First-principles data

Mg5Zn2S7 (Immm, orthorhombic)
functional: DFT (r2SCAN)
E_f: -1.4 eV/atom

strontium zinc tungstate (P21/c, monoclinic), +0.75% uniaxial strain along [010]
functional: HSE06@PBE
theoretical bandgap energy: 5.0 eV

FeO (Fm-3m), +2% biaxial strain in the (001) plane
functional: DFT (r2SCAN)
magnetization M: 2.0 μB per atom

GeSi2N4 (P21/m, monoclinic), -1% biaxial strain in the (010) plane
functional: DFT (PBEsol)
theoretical smallest valence-to-conduction band gap at the same k-point: 3.953 eV